Simulation summary

Q: What does DFT-HSE06 give for the Al-Ta pair (Al_Hf–Ta_Hf) in o-HfO2 in Pca21 (ground-state structure at each charge state q) (remark: the supercell may bias an open shell's anisotropy; not checked against measurements)?
A: The formation enthalpy change ΔHf of the defect (q = -1, EF = E_VBM) at -1.5% hydrostatic volumetric strain is -80 meV, the formation enthalpy change ΔHf of the defect (q = -1, EF = E_VBM) at +1.5% hydrostatic volumetric strain is 63 meV, the strain-induced shift in formation energy under +2% in-plane biaxial strain on (001), q = -1, EF = E_VBM is -4 meV, the strain-induced shift in formation energy for charge state q = -1 with EF at the valence band maximum, uniaxial stress along [100], ε = -1% is -20 meV and the strain-induced shift in formation energy for charge state q = -1 with EF at the valence band maximum, uniaxial stress along [100], ε = +1% is -1 meV.

Q: What does DFT-HSE06 give for the P-N pair (P_Si–N_i) in 4H-SiC (ground-state structure at each charge state q) (remark: not checked against measurements)?
A: The formation energy change ΔE_form of the defect in charge state 0 for a -1.5% hydrostatic change in cell volume is 175 meV, the formation energy change ΔE_form of the defect in charge state 0 for a +1.5% hydrostatic change in cell volume is -170 meV, the formation enthalpy change of the defect in charge state 0 with -2% equibiaxial strain in the (001) plane is 676 meV, the formation enthalpy change of the defect in charge state 0 with +2% equibiaxial strain in the (001) plane is -664 meV, the ΔE_form (-1% strain, uniaxial stress ∥ [100], q = 0, most stable orientation) is -38 meV and the ΔE_form (+1% strain, uniaxial stress ∥ [100], q = 0, most stable orientation) is -217 meV.

Q: What does DFT-HSE06 give for the Mn-vacancy pair (Mn_Ga–V_N) in wurtzite GaN in P63mc (ground-state structure at each charge state q) (remark: not checked against measurements)?
A: The formation enthalpy change ΔHf of the defect (q = -1, EF = E_VBM) at -1.5% hydrostatic volumetric strain is -34 meV, the strain-induced shift in formation energy under -2% in-plane biaxial strain on (001), q = -1, EF = E_VBM is -356 meV, the ΔE_form (-1% strain, uniaxial stress ∥ [100], q = -1, EF at VBM, most stable orientation) is -89 meV and the ΔE_form (+1% strain, uniaxial stress ∥ [100], q = -1, EF at VBM, most stable orientation) is -77 meV.

Q: What does DFT-HSE06 give for the N-Si pair (N_O–Si_Zr) in m-ZrO2 (ground-state structure at each charge state q) (remark: not checked against measurements)?
A: The formation enthalpy change ΔHf of the defect (q = -1, EF = E_VBM) at -1.5% hydrostatic volumetric strain is 67 meV, the formation enthalpy change ΔHf of the defect (q = -1, EF = E_VBM) at +1.5% hydrostatic volumetric strain is -34 meV, the strain-induced shift in formation energy under -2% in-plane biaxial strain on (001), q = -1, EF = E_VBM is -187 meV, the strain-induced shift in formation energy under +2% in-plane biaxial strain on (001), q = -1, EF = E_VBM is 68 meV, the strain-induced shift in formation energy for charge state q = -1 with EF at the valence band maximum, uniaxial stress along [100], ε = -1% is 18 meV and the strain-induced shift in formation energy for charge state q = -1 with EF at the valence band maximum, uniaxial stress along [100], ε = +1% is -8 meV.

Task: estimate the DFT-HSE06 result for the N-Li pair (N_O–Li_i) in alpha-quartz SiO2 in P3221 (ground-state structure at each charge state q) (remark: not checked against measurements).
Answer: formation energy change ΔE_form of the defect in charge state 0 for a -1.5% hydrostatic change in cell volume 38 meV, formation energy change ΔE_form of the defect in charge state 0 for a +1.5% hydrostatic change in cell volume -38 meV, formation enthalpy change of the defect in charge state 0 with -2% equibiaxial strain in the (001) plane 119 meV, formation enthalpy change of the defect in charge state 0 with +2% equibiaxial strain in the (001) plane -115 meV, ΔE_form (-1% strain, uniaxial stress ∥ [100], q = 0, most stable orientation) 22 meV and ΔE_form (+1% strain, uniaxial stress ∥ [100], q = 0, most stable orientation) -38 meV

Task: estimate the DFT-HSE06 result for Sr on Hf's site next to a vacancy of O in HfZrO4 in Pc (an ordered alloy, in its lowest form at each charge) (remark: the supercell may bias an open shell's anisotropy; not checked against measurements).
Answer: formation enthalpy change ΔHf of the defect (q = -1, EF = E_VBM) at -1.5% hydrostatic volumetric strain 194 meV, formation enthalpy change ΔHf of the defect (q = -1, EF = E_VBM) at +1.5% hydrostatic volumetric strain -193 meV, strain-induced shift in formation energy under -2% in-plane biaxial strain on (001), q = -1, EF = E_VBM 246 meV, strain-induced shift in formation energy under +2% in-plane biaxial strain on (001), q = -1, EF = E_VBM -289 meV, strain-induced shift in formation energy for charge state q = -1 with EF at the valence band maximum, uniaxial stress along [100], ε = -1% 29 meV and strain-induced shift in formation energy for charge state q = -1 with EF at the valence band maximum, uniaxial stress along [100], ε = +1% -34 meV

Task: estimate the DFT-HSE06 result for the Zn-H pair (Zn_Ga–H_i) in ZB GaAs (ground-state structure at each charge state q).
Answer: formation energy change ΔE_form of the defect in charge state 0 for a -1.5% hydrostatic change in cell volume 71 meV, formation energy change ΔE_form of the defect in charge state 0 for a +1.5% hydrostatic change in cell volume -70 meV, ΔEf at +2% biaxial strain in the (001) plane, lowest-energy defect orientation, q = 0 -120 meV, ΔE_form (-1% strain, uniaxial stress ∥ [110], q = 0, most stable orientation) 20 meV and ΔE_form (+1% strain, uniaxial stress ∥ [110], q = 0, most stable orientation) -37 meV

Q: What does DFT-HSE06 give for the Sr-H pair (Sr_La–H_i) in rhombohedral LaAlO3 in R-3c (ground-state structure at each charge state q) (remark: rough, as the host's stress is far from linear; the pair may not be bound; not checked against measurements)?
A: The formation enthalpy change ΔHf of the defect (q = -2, EF = E_VBM) at -1.5% hydrostatic volumetric strain is 131 meV, the formation enthalpy change ΔHf of the defect (q = -2, EF = E_VBM) at +1.5% hydrostatic volumetric strain is -132 meV and the ΔE_form (-1% strain, uniaxial stress ∥ [100], q = -2, EF at VBM, most stable orientation) is -198 meV.